Calculated properties

Task: estimate the HSE result for monoclinic KNbS4 [C2/c].
Answer: calculated band gap 1.49 eV

Q: What does r²SCAN give for LiAlGeS4 [I-4]?
A: The calculated band gap is 3.08 eV.

Task: estimate the r²SCAN result for tetragonal MnFeRh4Ga2 [P4/mmm].
Answer: calculated band gap 0.00 eV

Task: estimate the HSE result for tetragonal BaSrZrO4 [I4mm].
Answer: calculated band gap 4.70 eV

Q: What does HSE give for NiCuAs6 [C2/m]?
A: The calculated band gap is 0.00 eV.

Q: What does r²SCAN give for hexagonal MgAg2In [P63/mmc]?
A: The calculated band gap is 0.00 eV.

Task: estimate the r²SCAN result for tetragonal CuAu4Zn5 [P4/mmm].
Answer: calculated band gap 0.00 eV

Q: What does HSE give for orthorhombic BaCuMgSe3 [Cmcm]?
A: The calculated band gap is 0.00 eV.

Task: estimate the HSE result for orthorhombic CsLuMnSe3 [Cmcm].
Answer: calculated band gap 3.06 eV

Q: What does HSE give for Ba2MnCl6 [P21/c]?
A: The calculated band gap is 5.17 eV.

Q: What does HSE give for monoclinic K2MnBr4 [P21/m]?
A: The calculated band gap is 4.88 eV.

Task: estimate the HSE result for monoclinic C6H6LiNO4 [P21/c].
Answer: calculated band gap 3.82 eV

Q: What does HSE give for rhombohedral Cs3La3HfS8 [R-3m]?
A: The calculated band gap is 2.95 eV.

Task: estimate the HSE result for orthorhombic ScNbNi2Sn2 [Pmn21].
Answer: calculated band gap 0.52 eV

Q: What does HSE give for trigonal BaSn(AsO4)2 [P-3]?
A: The calculated band gap is 4.79 eV.

Task: estimate the HSE result for Cs2MnI2Br4 [I4/mmm].
Answer: calculated band gap 0.61 eV

Q: What does HSE give for rhombohedral SrAg8Se6 [R-3]?
A: The calculated band gap is 0.00 eV.

Task: estimate the HSE result for orthorhombic Ba3BAsS7 [Pnma].
Answer: calculated band gap 2.52 eV

Q: What does r²SCAN+rVV10 give for monoclinic Fr4Sb2S5 [Cm]?
A: The calculated band gap is 2.56 eV.

Task: estimate the HSE result for cubic Cs2SBr6 [Fm-3m].
Answer: calculated band gap 2.17 eV

Q: What does HSE give for orthorhombic Fr2MnS2 [Ibam]?
A: The calculated band gap is 2.93 eV.

Task: estimate the r²SCAN result for rhombohedral SrMgAu4Al2 [R-3m].
Answer: calculated band gap 0.00 eV

Task: estimate the HSE result for monoclinic CuSe2O5 [P21/c].
Answer: calculated band gap 3.93 eV

Q: What does HSE give for tetragonal Ca2BiF [P4/nmm]?
A: The calculated band gap is 1.50 eV.

Task: estimate the HSE result for tetragonal Cd2PAt [I-42d].
Answer: calculated band gap 1.50 eV

Task: estimate the HSE result for rhombohedral Li3Cr3TiO8 [R-3m].
Answer: calculated band gap 4.02 eV

Q: What does HSE give for tetragonal NbO(PO4) [P4/n]?
A: The calculated band gap is 4.97 eV.

Task: estimate the HSE result for monoclinic Li2TcGaH6 [Cm].
Answer: calculated band gap 3.07 eV

Task: estimate the HSE result for CsCl-type ScSb.
Answer: calculated band gap 0.00 eV

Q: What does r²SCAN give for tetragonal Sc2CoAl4Ge2 [I4/mmm]?
A: The calculated band gap is 0.00 eV.

Q: What does r²SCAN give for tetragonal Sr2MgAu7 [P-4m2]?
A: The calculated band gap is 0.00 eV.

Q: What does r²SCAN+rVV10 give for monoclinic K2CdHfTe4 [P2/m]?
A: The calculated band gap is 0.45 eV.